Crystal; Symmetry; System; Theory; Vacuum work function [eV]
MoNb; P2/m, monoclinic; (100) facet, 3.7 Å thick film; DFT (r2SCAN); 3.76
Si2CGe; R3m, rhombohedral; (11-20) facet, 10.1 Å thick film; DFT (r2SCAN); 4.57